Calculated properties

ωB97M-V//r2SCAN+rVV10 run on a-AlOF, reaction Al(CH3)2* + F* → Al vacancy + AlF(CH3)2(g) at a top Al atom (originally bonded to 4 F and 2 O), rebuilt surface, 1.39 nm² simulation cell (remark: not checked against measurements; a state may be metastable; one site of one small amorphous model) finished: desorption energy of the volatile etch product = 4.06 eV
RPBE on r2SCAN geometries run on Ta (Im-3m, No. 229), glide on (110) with slip vector 1/2[1-11], ε_⊥ = +3% (tension positive), energies as enthalpies at the resulting constant normal stress (remark: not checked against measurements) finished: γ_us (normal relaxation only) = 583 mJ/m²
HSE06 run on interstitial H near SiO₂ on polar GaN faces, a-SiO₂/GaN(000-1) (N face) interface 2, 3.4 Å into the a-SiO₂, 1 O bonded at q = +1, 1 Ga bonded at q = -1 (remark: one site in one model; includes a wider rearrangement of the stack; this method missed its lab check; includes rebonding) finished: ΔQ (+1/-1) = 15.6 amu^½ Å
r2SCAN on r2SCAN+rVV10 geometries run on W(110) (clean surface), F atom (bonded to 3 W of the surface; one of 2 alike) of reacted SF6 (split into FS (on W) and 5 × F (on W)), 0.88 nm⁻² coverage (remark: other products may be lower) finished: ground-state Bader charge of F = -0.74 e, net Bader charge of the core-ionized fluorine atom, core-hole charge included = -0.09 e, Bader electrons gained by the adsorbate upon core-hole creation (overestimates the charge transfer) = 0.41, range of initial-state F 1s core-level shifts among like atoms (max − min) = 0.21 eV
TASK on r2SCAN geometries run on heavily doped SiGe (F-43m) with 3.7% substitution of Ge by Sb ([Sb] = 8.7×10²⁰ cm⁻³), atomically ordered alloy, neutral dopants on a regular lattice, r2SCAN cell of the dopant-free crystal, SOC off (remark: not checked against measurements) finished: energy of the L valley above the CBM (undoped) = 0.541 eV, dopant-induced change in the L-valley offset from the conduction band edge = 0.026 eV
r2SCAN run on a-InGaZnO₄ model prepared by cooling at 270 K/ps, O atom (bonded to 1 In, 1 Ga and 1 Zn; 2.11 Å from the defect) at interstitial H (charge -1; as a hydroxyl; nearest metals Zn at 2.4 Å, Zn at 2.5 Å, Ga at 2.5 Å, Zn at 2.9 Å and Zn at 3.1 Å) (remark: not checked against measurements; a learned potential made the glass; metals trap two of the electrons, and in HSE06 such forms are almost never as stable as charge +1; without the cell's charged background, about 0.2 eV higher per unit of positive charge; with the core hole its sign may differ) finished: O 1s BE shift (initial state only) vs. mean O BE of the defect-free film = -0.11 eV, initial-state oxygen 1s core-electron binding energy minus that of the same atom without the defect = 0.29 eV
LDA run on ZrO₂ (polar orthorhombic Pca2₁) doped with Sc on 6.25% of the cation sublattice and charge-balanced by vacancies on 1.56% of O sites, Zr₃₀Sc₂O₆₃ SQS (one configuration), (111) film strained biaxially by -2%, collective polarization reversal with role reversal of polar and spacer layers (remark: not checked against measurements) finished: energy barrier for polarization reversal = 35.3 meV per formula unit, E_reversed − E_initial (dopants fixed in place) = 20.0 meV per formula unit, half the switched polarization along c = 56.7 μC cm⁻²
HSE06 on r2SCAN geometries run on amorphous 1:3:6 indium-gallium-zinc oxide, Ga atom (bonded to 5 O; to 4 O without the defect; 2.49 Å from the defect) at interstitial H (charge -1; as a hydroxyl; nearest metals Zn at 2.5 Å, Ga at 2.5 Å, In at 2.6 Å, Zn at 2.6 Å and Zn at 2.9 Å) (remark: such values missed their lab check; a learned potential made the glass; metals trap two of the electrons, and in HSE06 such forms are almost never as stable as charge +1; includes a lasting rearrangement of the glass) finished: gallium-71 quadrupolar coupling C_Q = 6.5 MHz
r2SCAN run on ZrO₂ (polar orthorhombic Pca2₁) doped with Gd on 6.25% of the cation sublattice and charge-balanced by vacancies on 1.56% of O sites, biaxially strained (+2%) (111) film, one Zr₃₀Gd₂O₆₃ special quasi-random supercell, monodomain state, direction 1 the long axis and direction 3 the polar axis, with P measured from fluorite (remark: not checked against measurements) finished: piezoelectric coefficient e31 = -2.14 C/m2, piezoelectric coefficient e32 = -1.98 C/m2, piezoelectric coefficient e15 = -0.19 C/m2, piezoelectric coefficient e24 = 0.92 C/m2
r2SCAN run on C solute at the fcc Rh Σ3 (112)[1-10] STGB, interstitial solute, 2.83×10¹⁴ atoms/cm² finished: minimum C-Rh distance = 2.01 angstrom, Bader charge on the carbon solute = -0.57 e, expansion normal to the boundary relative to the clean boundary = 0.10 angstrom
RPBE + dilute-defect thermodynamics run on HfSi₂ (Cmcm, No. 63), Hf vacancy (V_Hf) (remark: the same calculation in r2SCAN missed its lab check on diffusion in compounds) finished: effective defect formation energy E_f,eff from the local Arrhenius slope of concentration at 300 °C, stoichiometric compound = 0.57 eV, effective formation energy at 300 °C with 0.2 at.% excess Hf = 1.70 eV, effective formation energy at 300 °C with 0.2 at.% excess Si = 0.00 eV
r2SCAN run on ZrO₂ (polar orthorhombic Pca2₁) doped with Gd on 12.5% of the cation sublattice and charge-balanced by vacancies on 3.12% of O sites, unstressed, one Zr₂₈Gd₄O₆₂ special quasi-random structure, single-domain, long axis labelled 1, positive 3 along the polarization relative to the fluorite parent phase (remark: not checked against measurements; a more distorted form of the stress-free polar phase is lower) finished: d33 piezoelectric coefficient = -1.5 pm/V, d31 piezoelectric coefficient = -0.2 pm/V, d32 piezoelectric coefficient = -2.6 pm/V, d15 piezoelectric coefficient = -0.3 pm/V, d24 piezoelectric coefficient = 11.8 pm/V, clamped-film piezoelectric coefficient d33,f along c = -2.45 pm/V